Within HSE, LaSmCu2O4 (space group R-3m) (remark: 4f moments left out) is found to have a magnetic moment per atom of 0.00 μB/atom. PbFe2O4 (space group Ama2) was studied in r2SCAN+U, where its magnetic moment per atom equals 0.00 μB/atom. InTa(CN2)F4 (space group I-4m2) was studied in HSE, where its magnetic moment per atom equals 0.00 μB/atom. LuYN2 (space group R-3m) was studied in r²SCAN, where its magnetic moment per atom equals 0.00 μB/atom.